## PtMn₃N (space group R3̄m, no. 166)
LDA results
net magnetization: 0.00 μB per atom

## A-type Gd₂O₃, under biaxial strain of +1% in the (0001) plane
WC+U results
net magnetization: 2.80 μB per atom

## Gd₂O₂S (space group P3̄m1, no. 164), in the unit cell of Lu₂O₂S
LAK results
net magnetization: 2.80 μB per atom

## CuNiCo₂ (space group I4/mmm, no. 139)
PBEsol results
net magnetization: 0.98 μB per atom

## antiperovskite PdFe₃N, under biaxial strain of +3% in the (001) plane
PBEsol results
net magnetization: 1.62 μB per atom

## AlCo (space group R3̄m, no. 166), under biaxial strain of +1% in the (0001) plane
LDA (VWN) results
net magnetization: 0.23 μB per atom

## Ba2RuTaO6 (space group Fm-3m)
PBE results
net magnetization: 0.10 μB per atom

## WCr₆Ba₄O₁₆ (space group Fmm2, no. 42)
PBE+U results
net magnetization: 0.00 μB per atom

## NbRuO₄ (space group Cmmm, no. 65)
r2SCAN results
net magnetization: 0.21 μB per atom

## Mn8Fe4B (space group Fd-3m)
PBE results
net magnetization: 0.76 μB per atom

## NiCo₂ (space group P3̄m1, no. 164)
r2SCAN results
net magnetization: 1.42 μB per atom

## CoPdCuIn (space group F-43m)
PBE results
net magnetization: 0.25 μB per atom

## Cu₃Mg₂O₅ (space group Imm2, no. 44)
r2SCAN+rVV10 results
net magnetization: 0.30 μB per atom

## PbSnV₂H₂ (space group Pmm2, no. 25)
LDA results
net magnetization: 0.00 μB per atom

## alpha-IrNa₂O₃, under biaxial strain of -4.5% in the (001) plane
PBE results
net magnetization: 0.17 μB per atom

## PtMn (space group P4/mmm), at 10 GPa, started as Cmmm
LAK results
net magnetization: 2.20 μB per atom